Calculated properties

O vacancy near the SiO$_2$/Si$_3$N$_4$ interface, layer: amorphous SiO$_2$, distance from interface 1: 2.7 Å, bonded atoms: 2 Si
functional: HSE06
remark: one site in one model; shallow levels aren't counted
stable charge state at the VBM of amorphous Si$_3$N$_4$: 2 e
thermodynamically stable charge state for E$_F$ at the a-Si$_3$N$_4$ CBM: -1 e